Calculated properties

crystal & space group & case & method & remark & result & observed \\
\hline
Sc$_4$RuNi$_6$Al$_6$ & Im-3m & - & PBE & - & mean atomic volume 15 Å³ per atom & - \\
InSc3O6 & Pm & - & r2SCAN & - & calculated band gap E$_g$ 3.3 eV & - \\
Ba$_3$S$_2$Se & P-6m2 & - & PBEsol & - & calculated band gap E$_g$ 2.0 eV & - \\
TiSiO$_4$ (titanium orthosilicate) & Cmmm & - & PW91 & - & conduction-band effective mass 0.85 m_0 & - \\
SnGeCS & R3m & - & PBE+D3(BJ) & - & electronic DOS in a window of about ±0.2 eV centered on the Fermi energy 0.279 states/eV per atom; average v$_F$ 6.909 10⁵ m/s & - \\
RuCo2Ni & P4/mmm & - & PBE & - & crystal density 9.872 g cm⁻³; mean nearest-neighbor separation 2.543 Å; a-axis length 3.612 Å; lattice constant c 3.580 Å; average Ru-site bond length (12 nearest neighbors) 2.546 Å & - \\
MgCuP & P-62m & - & PET-OMat-S (machine-learned potential) & without LO-TO splitting & ω$_{max}$(Γ) 320 cm⁻¹ & - \\
CoCu$_2$Al$_6$ & P-3m1 & - & PET-OMat-S (machine-learned potential) & - & formation enthalpy -0.2 eV/atom & - \\
LaHO$_2$ & P2$_1$/m & -3% biaxial strain parallel to (001) & PET-MAD-S 1.6 (machine-learned potential) & - & mean atomic volume 13 Å³ per atom & - \\
Ca$_3$Al$_2$N$_4$ & C2/c & +2% [001] uniaxial strain & PBE & - & a-axis length 10.54 Å; b 8.275 Å; lattice constant c 5.654 Å; crystal density 3.103 g cm⁻³; mean nearest-neighbor separation 2.102 Å; shortest Al–neighbor distance in the first coordination shell 1.919 Å & unstrained Ca3Al2N4 (monoclinic, first polymorph): density = 3.097 g/cm³ (single crystal, calculated from X-ray cell) \\
Al$_3$NPAs & P3m1 & - & MACE-MPA-0 (machine-learned potential) & - & stiffness matrix element C44 33.79 GPa; Hill-averaged Poisson ratio 0.343; empirical Vickers hardness estimate 5.081 GPa; longitudinal acoustic velocity (polycrystalline average) 6.711 km/s; polycrystalline transverse sound velocity 3.278 km/s; Debye temperature from elastic wave velocities 420.3 K & - \\
HgZnSe$_2$ & P6$_3$mc & - & MACE-MPA-0+D3(BJ) (machine-learned potential) & - & lowest q = 0 optical phonon frequency ν$_{opt}$ (minus sign if imaginary) 17.90 cm⁻¹ & - \\
BeGeP$_2$ & P3m1 & - & PET-OMAD-S (machine-learned potential) & - & mean atomic volume 17 Å³ per atom & - \\
2H-SiC & P63mc & +0.5% biaxial strain in the (0001) plane & LDA & - & calculated lowest direct band-gap energy E$_{dir}$ 3.871 eV & unstrained SiC (3C, F-43m): smallest direct gap = 6.0 eV (298 K) \\
AlBN$_2$ & P3m1 & -2% biaxial strain parallel to (0001) & PBEsol & - & a-axis length 2.794 Å; lattice constant c 4.698 Å; crystal density 3.440 g cm⁻³; mean nearest-neighbor separation 1.630 Å; shortest Al–neighbor distance in the first coordination shell 1.784 Å; maximum first-shell bond length around aluminum 1.889 Å & - \\
CoCu & Imma & - & PBEsol & - & mean atomic volume 11 Å³ per atom & - \\
Zn$_3$SSe$_2$ & Cmc2$_1$ & -4.5% biaxial strain parallel to (100) & r2SCAN & - & hole effective mass (harmonic mean over directions) 0.380 m_0; E$_{strain}$ 34.35 meV per atom; half-trace of the in-plane stress tensor (compression negative) -5.345 GPa & - \\
TiO$_2$ (titanium(IV) oxide) & P4$_2$/nmc & at 2 gigapascals & PET-MAD-S 1.6 (machine-learned potential) & without LO-TO splitting & ω$_{max}$(Γ) 673 cm⁻¹ & TiO2 (rutile, P42/mnm) at ambient pressure: highest zone-centre phonon = 826 cm⁻¹ (Raman-active B2g mode) \\
Hf2ZrS3Se3 & P3m1 & +0.75% biaxial strain in the (0001) plane & TASK & - & calculated band gap E$_g$ 1.0 eV & - \\
Ga2Se2Te & - & sheet, on the lattice of Sb2Se2Te & PBE & doubtful & electronic DOS in a window of about ±0.2 eV centered on the Fermi energy 0.497 states/eV per atom & - \\
NaLi$_3$H$_8$N$_4$ & C2 & at 1.5 gigapascals & r2SCAN & - & conduction-band effective mass 0.53 m_0 & - \\
GeTaCSn & R3m & - & r2SCAN & doubtful: it includes the strain energy of another functional's geometry & formation enthalpy 0.4 eV/atom & - \\
Pb3ZrTi2O9 & Pmm2 & - & r2SCAN & - & formation enthalpy -2.6 eV/atom & - \\
HfZr$_2$TiO$_8$ & Pmm2 & - & PET-OMat-S (machine-learned potential) & - & mean atomic volume 11 Å³ per atom & - \\
Sn$_3$Ge$_3$Si$_2$ & P3m1 & - & r2SCAN & - & electronic DOS in a window of about ±0.2 eV centered on the Fermi energy 0.037 states/eV per atom & - \\
CoCuAl5 & Cm & - & PBEsol & - & average Cu-site bond length (12 nearest neighbors) 2.724 Å & - \\
WMo$_3$S$_8$ & P-6m2 & +2% equibiaxial strain in (0001), other strain components zero & PBE+D3(BJ) & without LO-TO splitting & ω$_{max}$(Γ) 459 cm⁻¹ & - \\
GeS (germanium(II) sulfide) & - & 2D slab, biaxially strained in plane by +0.5% & SevenNet-0 (machine-learned potential) & - & E$_{strain}$ 0.258 meV per atom; mean in-plane 2D stress (positive = tensile) 0.207 N/m & - \\
TaNbO$_4$ & P2$_1$/c & +1.5% [100] uniaxial strain & r2SCAN & - & mean atomic volume 12 Å³ per atom & - \\
Co2GaAl & P4/mmm & -1% biaxial strain in the (110) plane & RPBE & - & calculated band gap E$_g$ 0.0 eV & - \\
Co$_2$Ni$_5$ & Immm & -1% [100] uniaxial strain & PET-OMat-S (machine-learned potential) & - & E$_{strain}$ 0.937 meV per atom; axial stress under uniaxial loading (tensile positive) -2.857 GPa & - \\
Ca2MgH4As2O10 & P-1 & - & MACE-MPA-0 (machine-learned potential) & - & Hill shear modulus 38.73 GPa; Hill-averaged Young's modulus 99.30 GPa; Hill-averaged Poisson ratio 0.282; longitudinal acoustic velocity (polycrystalline average) 6.188 km/s; polycrystalline transverse sound velocity 3.411 km/s; Debye temperature from elastic wave velocities 509.1 K & - \\